DFT results

r²SCAN predicts that Ba2GdInSe5 in Cmc21, #36 has a spin moment per Gd atom of 6.98 μ_B.